{"formula": "AlN", "case": "complex formed by substitutional Mg on the Al site and substitutional Zn on the Al site, charge -1, spin 1/2, about Cs symmetry, nucleus: N with 3 Al at 1.85 to 1.88 Å and 1 Zn at 1.99 Å, 3.2 Å from the atom with the most spin, mean of 2 alike", "xc": "DD-PBE0 on HSE06 geometries", "¹⁴N isotropic hyperfine coupling constant [MHz]": 3.93, "nitrogen-14 anisotropic hyperfine parameter (A∥ − a)/2 [MHz]": 3.59, "¹⁴N NQCC [MHz]": 0.97, "Voronoi spin population of the atom [electrons]": 0.067}
{"formula": "GaN", "case": "complex formed by substitutional Cd on the Ga site and substitutional P on the N site, charge 0, spin 1/2, about Cs symmetry, nucleus: N with 3 Ga at 1.90 to 1.92 Å and 1 Cd at 2.13 Å, 3.46 Å from the atom with the most spin, mean of 3 alike", "xc": "PBEsol on HSE06 geometries", "¹⁴N isotropic hyperfine coupling constant [MHz]": 3.04, "nitrogen-14 anisotropic hyperfine parameter (A∥ − a)/2 [MHz]": 3.69, "¹⁴N NQCC [MHz]": -0.57, "Voronoi spin population of the atom [electrons]": 0.071}
{"formula": "hexagonal BN", "case": "complex formed by a N-on-B antisite and a B vacancy, at the measured lattice, charge +1, spin 1, about C2v symmetry, nucleus: N with 2 N at 1.36 to 1.39 Å, part of the defect and with the most spin, mean of 2 alike", "xc": "DD-PBE0 on HSE06 geometries", "¹⁴N isotropic hyperfine coupling constant [MHz]": 18.6, "nitrogen-14 anisotropic hyperfine parameter (A∥ − a)/2 [MHz]": 18.3, "¹⁴N NQCC [MHz]": 4.46, "Voronoi spin population of the atom [electrons]": 0.620}
{"formula": "monoclinic ZrO2", "case": "complex formed by substitutional Al on the Zr site and substitutional N on the O site, charge -1, spin 1/2, on the O site with 3 Zr at a mean 2.09 Å, about C1 symmetry, nucleus: N with 1 Al at 2.00 Å and 2 Zr at 2.20 to 2.22 Å, part of the defect and with the most spin", "xc": "r2SCAN on HSE06 geometries", "remark": "this charge is never the stable one; in a test radical the isotropic part was over 25% off the all-electron value", "¹⁴N isotropic hyperfine coupling constant [MHz]": 44.9, "nitrogen-14 anisotropic hyperfine parameter (A∥ − a)/2 [MHz]": 37.4}